DFT results

## CuS2O5 [C2/c]
r²SCAN+rVV10 results
⟨q_Bader⟩(Cu): 1.24 e
⟨q_Bader⟩(S): 2.57 e
⟨q_Bader⟩(O): -1.28 e

## C6H4CsNO3 [P21/c]
r²SCAN+rVV10 results
⟨q_Bader⟩(Cs): 0.91 e
⟨q_Bader⟩(C): 0.59 e
⟨q_Bader⟩(O): -1.29 e
⟨q_Bader⟩(N): -1.35 e
⟨q_Bader⟩(H): 0.20 e